## monoclinic La4Ir3RhAu2 (Cm, No. 8)
r²SCAN results
formation energy: -0.76 eV/atom

## orthorhombic Hf5NbRu6 (Immm, No. 71)
r²SCAN results
formation energy: -0.76 eV/atom